With r²SCAN+rVV10, we obtain for monoclinic K₃Ca₂PaSe₆ (C2/m, No. 12) an electron DOS mass m_de of 23 m_e, a conduction band effective density of states N_c at 300 K of 2.8e+21 per cm³, an E_CB2 − E_CB1 of 0.15 eV, an effective mass of a hole (m*_h) of 3.9 m_e, a hole DOS mass m_dh of 9.6 m_e and an effective DOS N_v (T = 300 K) of 7.4e+20 per cm³.
Calculations on monoclinic Cs₂HgPu₃O₁₂ (C2/m, No. 12) with HSE06 yield a calculated minimum direct energy gap of 2.61 eV.